First-principles data

At the hybrid DFT (HSE06) level, La₂GeCN₄F₂ (No. 12) (remark: doubtful: it includes the strain energy of another functional's geometry) shows a mixing energy relative to LaCN₂F and LaGeN₂F in the Cmcm structure of 33.46 meV/atom.